Calculated properties

K5AtCl4 [R-3m]
functional: r2SCAN+rVV10
calculated energy band gap: 3.4 eV